First-principles data

Zn₃Mg₃SeTe₅ (space group P3m1) by PET-MAD-S 1.6 (machine-learned potential) → E_form -0.8 eV per atom
Ba5CuZn4 (space group P4/mmm) by DFT-r2SCAN → E_form -0.1 eV per atom
NiCoTa₂Si₂ (space group R-3m) by DFT-r2SCAN → E_form -0.1 eV per atom
Pt₃Co (space group I4/mmm) by RPA@PBEsol (remark: doubtful: it includes the strain energy of another functional's geometry) → E_form -0.1 eV per atom
alpha-KrF₂ (space group I4/mmm) by PET-MAD-S 1.6 (machine-learned potential) (remark: doubtful: it includes the strain energy of another functional's geometry) → E_form -0.1 eV per atom [expt.: KrF2 (solid): formation enthalpy 20 kJ/mol (298 K)]
Ni2CoAl4 (space group P4/mmm) by DFT-PBEsol → E_form -0.6 eV per atom
SnSi₂O₆ (space group C222), P2 order with 33% unlike pairs by SCAN (remark: doubtful: it includes the strain energy of another functional's geometry) → E_form -2.5 eV per atom
Al₂CuRu (space group P4/mmm) by DFT-HSE06 → E_form -0.7 eV per atom
Ga₅Sb₂AsTe₃ (space group Pmm2) by DFT-r2SCAN → E_form -0.3 eV per atom
Zn₂Hg₂CdS₅ (space group R3m) by MACE-MPA-0+D3(BJ) (machine-learned potential) → E_form -0.5 eV per atom
W₅Te₈ (space group C2/m) by PET-MAD-S 1.6 (machine-learned potential) → E_form 0.1 eV per atom
Y3PdLi2 (space group P4/mmm) by MS-PBEl (remark: doubtful: it includes the strain energy of another functional's geometry) → E_form -0.2 eV per atom
CdMn₈Ta₃ (space group P3m1) by GAM (remark: doubtful: it includes the strain energy of another functional's geometry) → E_form 0.3 eV per atom
Sn₂PdLa (space group Pnma) by DFT-r2SCAN → E_form -0.8 eV per atom
Al₄Pt₂W (space group R-3m) by vdW-DF2 (remark: doubtful: it includes the strain energy of another functional's geometry) → E_form -0.6 eV per atom
NbIrPb (space group F-43m) by DFT-r2SCAN → E_form -0.3 eV per atom
Al₄NP₂As (space group P3m1) by MS2 (remark: doubtful: it includes the strain energy of another functional's geometry) → E_form -0.6 eV per atom
CrCaF₆ (space group R-3) by DFT-PBEsol → E_form -3.0 eV per atom
MnMgBr₆ (space group P312) by DFT-PBEsol → E_form -1.0 eV per atom
CaH2 (space group Fm-3m) by DFT-r2SCAN → E_form -0.6 eV per atom [expt.: CaH2 (Pnma): formation enthalpy -186.2 kJ/mol (298 K)]
PtLi₂H₆ (space group Fm-3m) by DFT-r2SCAN → E_form -0.4 eV per atom
MgCd3SeTe3 (space group Amm2) by LAK (remark: doubtful: it includes the strain energy of another functional's geometry) → E_form -0.7 eV per atom
CdZnMg₂O₄ (space group P1), P1 order by SCAN (remark: doubtful: it includes the strain energy of another functional's geometry) → E_form -2.2 eV per atom
HfW₂S₂Se₂Te₂ (space group P3m1) by r2SCAN+D3(BJ) → E_form -0.6 eV per atom
AlFeGe (space group I4mm) by RPA@PBEsol (remark: doubtful: it includes the strain energy of another functional's geometry) → E_form -0.1 eV per atom
V4GaB (space group P4/mcc) by DFT-r2SCAN → E_form -0.4 eV per atom
SnCaSeO₆ (space group P312) by SevenNet-l3i5 (machine-learned potential) → E_form -1.5 eV per atom
MnLiRb₂H₆ (space group P-3m1) by DFT-HSE06 (remark: doubtful: it includes the strain energy of another functional's geometry) → E_form -0.2 eV per atom
CuCo₆Ti₅ (space group Immm) by DFT (LDA) (remark: doubtful: it includes the strain energy of another functional's geometry) → E_form -0.4 eV per atom
CaSbNO₂ (space group I4/mcm) by WC → E_form -1.4 eV per atom
CSn₄ (space group I4₁/amd) by DFT (LDA) (remark: doubtful: it includes the strain energy of another functional's geometry) → E_form 0.7 eV per atom
AlPb₂Mn₅ (space group I4/mmm) by DFT-r2SCAN (remark: doubtful) → E_form 0.1 eV per atom